Calculated properties

Compound	Space group	Case	Theory	Remark	Result
MnPtCuAl intermetallic	-	slab cut parallel to the (110) plane, thickness t ≈ 11 Å	DFT-HSE06	-	DOS near EF (about ±0.2 eV) 0.326 states/eV per atom; spin polarization P close to the Fermi level -11.74 %; maximum atom-resolved spin moment 4.421 μ_B
L12 CrPt₃	Pm-3m	Sn incorporated on the Pt sublattice, site fraction 1/24	DFT-PBEsol	-	lattice parameter a 3.879 angstrom; average nearest-neighbor distance at the 12-coordinate dopant site 2.772 angstrom; change in average atomic volume 1.333 %
Mn₂Ru₅RhGa₄ intermetallic	Cm	-	DFT-PBEsol	not the ground state	net spin moment 0.4 μB per atom
V₇Cr intermetallic	I4/mmm	-	DFT-PBEsol	-	lowest optical phonon frequency at Γ (imaginary shown as negative) 154.2 cm⁻¹
Rb₂PBr₅	-	slab cut parallel to the (100) plane, roughly 12 angstroms thick, using the ordered phase's crystallographic axes, outermost bromine atoms replaced by chlorine	DFT-PBEsol	-	electron affinity 3.3 eV
TiTaCN	R3m	O incorporated on the C sublattice, site fraction 1/7	LAK	doubtful: it includes the strain energy of another functional's geometry	substitution energy E_sub -2.3 eV
IrNiSe4	C2/m	sheet, 1 layer	r2SCAN-L	-	calculated Eg 0.0 eV
niobium vanadium oxide (Nb₃VO₁₀)	P1	-	DFT-HSE06	doubtful: the cell and its end members may not have kept one structure	ΔE_mix vs. C2/m Nb₂O₅ and C2/m V₂O₅ 25.44 meV/atom